Calculated properties

Task: estimate the r2SCAN meta-GGA result for tungsten substituting for nickel at the Σ5 (210)[001] symmetric tilt grain boundary in fluorite NiSi₂ (substituting for Ni 1.9 Å from the boundary plane, one solute atom per 1.30 nm²) (remark: not checked against measurements).
Answer: segregation energy from a substitutional site in bulk NiSi2 (negative if bound) -0.50 eV

Q: What does RPBE give for substitution of Si by S at the coincidence interface formed by the Si-terminated (111) surface of NiSi₂ and the Ta-terminated (0001) surface of WC-type TaN (one solute atom per 0.88 nm², matched at 7:12 surface cells, rotated by 10.9°, TaN strained by -1% and -1%) (remark: not checked against measurements; an idealized interface, with no sites tried inside the TaN)?
A: The segregation energy from a substitutional site in bulk NiSi2 (negative if bound) (most stable site) is -1.21 eV.

Task: estimate the r2SCAN meta-GGA result for B replacing Si at the NiSi₂(111)/α-quartz SiO₂(0001) coincidence interface (Si-terminated NiSi₂, O-terminated SiO₂) (one solute atom per 0.88 nm², matched at 7:4 surface cells, rotated by 19.1°, SiO2 strained by 2.4% and 2.4%) (remark: not checked against measurements; an idealized interface, with no sites tried inside the SiO2; the partner has distorted).
Answer: segregation energy from a substitutional site in bulk NiSi2 (negative if bound) (most stable site) -1.05 eV

Q: What does r2SCAN meta-GGA give for NiSi₂(111)/TiN(111) coincidence interface with Si and N terminations respectively, B on a Si site (substituting on the most compressed Si site, one solute atom per 0.88 nm², matched at 7:12 surface cells, rotated by 10.9°, TiN strained by -2.8% and -2.8%) (remark: not checked against measurements; an idealized interface, with no sites tried inside the TiN)?
A: The segregation energy from a substitutional site in bulk NiSi2 (negative if bound) is -0.81 eV.